DFT results

We ran PET-OMat-S (machine-learned potential) on Mn3PdFe3 (space group R3, No. 146) (remark: without LO-TO splitting) and found that its highest phonon wavenumber at q = 0 (without LO–TO splitting) is 229 cm^-1. We ran PBEsol on Hf2FePt3 (space group R-3m, No. 166) and found that its volume is 16.1 Å³/atom. When SiO2 (P42/mnm) is measured, the bulk modulus is 316 GPa (stishovite (rutile structure), 298 K, adiabatic). When stishovite (SiO2) (space group P42/mnm, No. 136) is calculated with PET-OMAD-S (machine-learned potential), the incompressibility is 281 GPa. When LaSi6 (space group Cmcm, No. 63) is calculated with PBE, the density of states N(E) averaged over approximately EF ± 0.4 eV is 0.437 states/eV per atom.